formula, symmetry, case, theory, remark, average outward displacement of the defect's nearest neighbors [angstrom], maximum change in position of a host atom [angstrom]
C3CrMoW, "P3m1, no. 156", "neutral vacancy on the Cr sublattice (V_Cr), 24-atom cell", r2SCAN, -, 0.104, 0.110
Hf4Zr3N7, C2/m, "neutral N vacancy (site 2 of 4), 42-atom cell", r2SCAN, -, 0.038, 0.058
CaIn12La3, "P4/mmm, no. 123", "neutral vacancy on the La sublattice (V_La) (site 1 of 2), 32-atom cell", PBEsol, -, -0.101, 0.156
Nb2WSi3C6, P3m1, "neutral C vacancy (site 5 of 6), 48-atom cell", r2SCAN, -, -0.248, 0.276
TiRh2Si, I4/mmm, "neutral Si vacancy, 32-atom cell", r2SCAN, -, -0.029, 0.261
AlCu9NiRu, "P3m1, no. 156", "neutral vacancy on the Cu sublattice (V_Cu) (next to 8 Cu), 36-atom cell", r2SCAN, -, -0.169, 0.273
Cr2PdTe4, "I4_1/amd, no. 141", "neutral Pd antisite on the Te site (Pd_Te), 28-atom cell", r2SCAN, -, -0.021, 0.110
Cd3ZnSe3Te, Pm, "neutral Se vacancy (site 1 of 3), 32-atom cell", HSE06, -, -0.279, 0.705
Hg3Zn3Se2Te4, Cm, "neutral Hg vacancy (site 2 of 3), 36-atom cell", r2SCAN, -, -0.275, 0.376
Cu2Ga2NiPdZr2, "P-4m2, no. 115", "neutral Ni antisite on the Ga site (Ni_Ga), 32-atom cell", r2SCAN, -, -0.010, 0.235
Cd4HgSe8Zn3, "Cm, no. 8", "neutral Cd antisite on the Zn site (Cd_Zn) (site 1 of 3), 32-atom cell", r2SCAN, -, 0.145, 0.191
Ti5Hf2C2N5, C2/m, "neutral Ti vacancy (site 2 of 3), 42-atom cell", r2SCAN, -, 0.101, 0.131
AuCu2S4Si, "I-42m, no. 121", "neutral vacancy on the Si sublattice (V_Si), 32-atom cell", r2SCAN, -, -0.110, 0.463
H2Pu, "Fm-3m, no. 225", "neutral vacancy on the Pu sublattice (V_Pu), 24-atom cell", PBEsol, not the ground state, 0.141, 0.141
PdPt14W, "P4/mmm, no. 123", "neutral vacancy on the Pt sublattice (V_Pt) (site 5 of 5), 32-atom cell", r2SCAN, -, -0.068, 0.116
Mo2Ta2W, "Fmm2, no. 42", "neutral vacancy on the Mo sublattice (V_Mo) (8-fold site), 35-atom cell", r2SCAN, -, -0.048, 0.076